DFT results

crystal & system & theory & remark & result \\
\hline
CNH adsorbed on Ir(111) & - & optB88-vdW//rev-vdW-DF2 & the same calculation in rev-vdW-DF2 missed its lab check & formation energy referenced to gas-phase CH$_4$, NH$_3$ and H$_2$ 1.41 eV \\
oxygen vacancy in amorphous InGaZnO$_4$ (cooling rate 3 K/ps) & averaged over samples & r2SCAN + transition-state theory & a learned potential made the glass; not checked against measurements & common logarithm of the defect's effective diffusion coefficient in cm² s⁻¹, 100 °C, E$_F$ = E$_C$, trapping at charge 0 included -21.5; common logarithm of the defect's effective diffusion coefficient in cm² s⁻¹, 200 °C, E$_F$ = E$_C$, trapping at charge 0 included -17.1; common logarithm of the defect's effective diffusion coefficient in cm² s⁻¹, 300 °C, E$_F$ = E$_C$, trapping at charge 0 included -14.4; common logarithm of the defect's effective diffusion coefficient in cm² s⁻¹, 400 °C, E$_F$ = E$_C$, trapping at charge 0 included -12.4 \\
an extra Cu atom in amorphous Al2SiO5 & charge +1, mean over cells & DFT (r2SCAN) & a learned potential made the glass & Bader net charge q$_B$ of Cu at the top of the migration barrier 0.69 e; saddle-point net spin moment for migration 0 μB; distance from Cu to its nearest atom at the transition state of migration 1.96 Å; host strain energy at the saddle point of the hop 1.11 eV \\
wurtzite-type AlN(0001) capacitor with Co-terminated CoSi$_2$(001) electrodes at zero bias & 8 cation planes thick, fluorite-type CoSi2 strained to fit the film, abrupt single-domain model, at the interface that the polarization points toward & r2SCAN+rVV10 & not checked against measurements; an electrode reconstructed & interfacial separation (outermost film cations to first electrode plane) 2.39 Å; buckling Δz of the first electrode plane 2.62 Å; Bader charge per unit area of the electrode half nearer the interface -5.03 e/nm²; Bader atomic charge averaged over the film's outermost N atoms -2.37 e; height of the film's outermost N atom relative to its last cation plane -0.56 Å \\